Calculated properties

HSE06+D3 gives pyrochlore Sn2Bi2O7 [Fd-3m] a magnetization M of 0.00 μ_B/atom.
r2SCAN+rVV10 gives Zr2Hf2N3 [C2/m] a magnetization M of 0.00 μ_B/atom.
HSE06 hybrid DFT predicts that GaMg2AgS4 [Pmn21] has a magnetization M of 0.00 μ_B/atom.
r2SCAN meta-GGA predicts that Rh3Bi2Se2 [C2/m] has a magnetization M of 0.00 μ_B/atom.